1. bare AlN(10-10), surface Al atom (bonded to 3 N, and to F of the adsorbate; 0.1 Å below the adsorbate-free surface's top heavy atom) beside intact adsorbed octafluorocyclobutane, coverage 1.08 per nm²: HSE06 ΔSCF on r²SCAN+rVV10 geometries (remark: its lab check passed, but had no case like this) EB(Al 2p3/2) − EB(substrate Al 2p3/2) 0.97 eV
2. As_Al near the Al₂O₃/cation-terminated In₀.₅Ga₀.₅As(001) interface, 2.1 Å into the amorphous Al2O3 from interface 1, the upper cation-terminated (001) face of In0.5Ga0.5As against Al2O3, at a site bonded to 6 O: HSE (remark: one site in one model) spin-only total magnetic moment of the supercell, charge state +2 0.00 Bohr magnetons, shortest bond distance from the As atom, to a neighbouring O, charge state +2 1.729 Å, q_IAO(As), charge state +2 2.00 e
3. diamond(100)-(2×1), with one H on each dimer atom, after replacing 1.0 H per nm² by Br, 1.01 nm² slab cell: HSE06//r²SCAN+rVV10 (remark: r2SCAN+rVV10 missed its lab check on level shifts) vacuum-level shift ΔE_vac from the unmodified surface, with the slab-interior potential as reference 0.48 eV
4. the reaction SiClN(CH3)2* → N(CH3)2* + SiCl* on Si-terminated Mo5Si3(110): harmonic transition-state theory on RPBE//rev-vdW-DF2 log₁₀ of the forward rate constant kf (s⁻¹) at 200 °C 1.4, log₁₀ of the forward rate constant kf (s⁻¹) at 300 °C 3.2, log₁₀ of the forward rate constant kf (s⁻¹) at 400 °C 4.4, log₁₀(k_−1/s⁻¹), reverse step, per site with θ = 1 for each reacting adsorbate, T = 300 °C 2.7
5. SiO₂(101) (α-cristobalite, 4.9 single silanols/nm²), reaction O-SiHCl2* + H2O2 → O-SiHCl(OOH)* + HCl (co-reactant's ligand exchange; following O-H* + SiHCl3 → O-SiHCl2* + HCl; the grafted Si is bonded to one O of the surface), A_cell = 1.63 nm²: transition-state theory on rev-vdW-DF2//r²SCAN+rVV10 (remark: r2SCAN+rVV10 missed its lab check on barriers; a higher saddle may lie on the way) log10 of the gas-surface reaction rate per available site (s⁻¹) at a reactant partial pressure of 1 Torr and 100 °C 0.7, log10 of the gas-surface reaction rate per available site (s⁻¹) at a reactant partial pressure of 1 Torr and 200 °C 0.4, log10 of the gas-surface reaction rate per available site (s⁻¹) at a reactant partial pressure of 1 Torr and 300 °C 0.3, log10 of the gas-surface reaction rate per available site (s⁻¹) at a reactant partial pressure of 1 Torr and 400 °C 0.1, decadic logarithm of the unimolecular rate constant (s⁻¹) for reaction of the adsorbed complex at 100 °C 4.7, decadic logarithm of the unimolecular rate constant (s⁻¹) for reaction of the adsorbed complex at 200 °C 6.0
6. Si, defect pair of a Bi substitutional and a Zn substitutional, charge 0, spin 1/2, about Cs symmetry, nucleus: Si with 4 Si at 2.36 Å, 3.75 Å from the atom with the most spin, mean of 2 alike: PBEsol on HSE06 geometries (remark: probably depends on the cell's size; the isotropic part lacks core polarization) isotropic hyperfine constant a(²⁹Si) -7.12 MHz, anisotropic ²⁹Si hyperfine constant b (A∥ = a + 2b) -3.28 MHz
7. Al₃As₄In in P4̄3m, Cr incorporated on the Al sublattice, alloy with an ordered atomic arrangement: r²SCAN dNN(Cr–As) at q = +1 2.43 Å, magnitude of the Cr displacement from its lattice site for defect charge +1 0.01 Å, dNN(Cr–As) at q = 0 2.48 Å, magnitude of the Cr displacement from its lattice site for defect charge 0 0.03 Å, dNN(Cr–As) at q = -1 2.51 Å, magnitude of the Cr displacement from its lattice site for defect charge -1 0.01 Å
8. SiO₂ film on the Si(111) substrate, Si atom (bonded to 4 O at 1.61 to 1.63 Å; 3.4 Å from the defect's centre; 1.7 Å into the amorphous SiO2 from the interface) at interstitial H (charge -1; 2.4 Å into the amorphous SiO2 from the interface) in a stack: HSE06 ΔSCF (remark: atoms' shifts narrowly missed their lab check; one small model of the interface; a bond of the stack has broken; the frozen core made Si's shifts 12% too large in test molecules) EB(Si 2p, with defect) − EB(Si 2p, same atom without defect) -0.31 eV